According to HSE06, on optB86b-vdW's cells, BiGeTe3 (space group R-3) has a HSE06 bandgap shift ΔEg for +1% in-plane strain of -86 meV.